Within DFT-PBEsol, a neutral F interstitial in Ca2Ti2MnO8 [C2/m] (26-atom cell, from the pure elements) is found to have a formation enthalpy of -0.6 eV.

A neutral Mo-on-W antisite (Mo(W)) in trigonal WMoN₂ [P3m1, No. 156] (36 atoms per supercell, pure elements as reference) was studied in DFT (r2SCAN), where its formation enthalpy equals -0.2 eV.

Within PET-OMat-S+D3(BJ) (machine-learned potential), a neutral W vacancy (next to 6 Se) in W2SSe3 [P3m1] (24-atom cell, from the pure elements) is found to have a formation enthalpy of 4.4 eV.

Within DFT (LDA), a neutral Se-on-S antisite (Se(S)) (site 3 of 4) in trigonal WSSe [P3m1, No. 156] (36 atoms per supercell, pure elements as reference) (remark: doubtful: it includes the strain energy of another functional's geometry) is found to have a formation enthalpy of 0.8 eV.

The neutral Zr vacancy (V(Zr)) in rhombohedral Zr₃C₂ [R3̄c, No. 167] (supercell size: 30 atoms, chemical potential limit: C-rich) was studied in MACE-MPA-0 (machine-learned potential), where its formation enthalpy equals 3.6 eV.

A neutral Ta-on-Hf antisite (Ta(Hf)) in orthorhombic Hf₂Ta₃C₅ [Immm, No. 71] (30 atoms per supercell, pure elements as reference) was studied in DFT-PBEsol, where its formation enthalpy equals 0.7 eV.

The neutral Be vacancy (V(Be)) (site 1 of 10) in monoclinic Be₂₄HfMn [C2/m, No. 12] (26 atoms per supercell, pure elements as reference) was studied in AM05 (remark: doubtful: it includes the strain energy of another functional's geometry), where its formation enthalpy equals 2.3 eV.

Within LAK, a neutral O vacancy (next to 1 Nb and 1 Ti) in Sr2NbTiO6 [P4/mmm] (30-atom cell, from the pure elements) (remark: doubtful: it includes the strain energy of another functional's geometry) is found to have a formation enthalpy of 6.4 eV.